First-principles data

With r2SCAN+rVV10, we obtain for RbGe3TaO9 in P-6c2 a heat of formation of -2.2 eV/atom.